| Crystal | System | Theory | Remark | In 3d chemical shift in binding energy, referenced to the average of all In sites in the defect-free film [eV] |
|---|---|---|---|---|
| amorphous InGaZnO4 (cooled at 3 K/ps) | In atom (with a share of the trapped electrons; neighbours O at 2.21, 2.25, 2.28, 2.28 and 2.35 Å; nearest metal Ga at 2.81 Å; 1.78 Å from the defect) at an O vacancy (charge 0; the missing O was bonded to 2 In and 1 Ga; nearest metals Ga at 1.6 Å, In at 1.8 Å, In at 2.4 Å, Ga at 3.3 Å and Zn at 3.4 Å) | HSE06 ΔSCF on r²SCAN geometries | not checked against measurements; a learned potential made the glass | -0.29 |